First-principles data

When Na2ZnSiS4 (I-4) is calculated with r2SCAN+rVV10, the density is 2.58 g/cm³ and the cohesive energy is 3.75 eV/atom.
We ran r2SCAN on Cs2Cd2In (I4/mmm, No. 139) and found that its volume is 40.8 Å³/atom.
When Na3NiH5 (P4/nmm, No. 129) is calculated with PBE, the density is 2.16 g/cm³, the energy above competing phases is 11 meV/atom and the cohesive energy is 2.31 eV/atom.
When KAlF4 (P4/mbm) is calculated with DD-r2SCANH, the theoretical band gap is 13.74 eV.
When Pb3Bi2Si3O12 (P63/m) is calculated with r2SCAN, the net magnetic moment is 0.00 μB/atom.
We ran rev-vdW-DF2 on Tl2ZrBr6 (P4/mnc, No. 128) and found that its formation energy is -1.22 eV/atom.
When Ge2SbAsTe5 (P3m1, No. 156) is calculated with HSE06, the theoretical band gap is 0.38 eV.
When Hg2As3Br (C2/c, No. 15) (start: r²SCAN) is calculated with GW (G0W0 from r2SCAN), the theoretical band gap is 1.57 eV.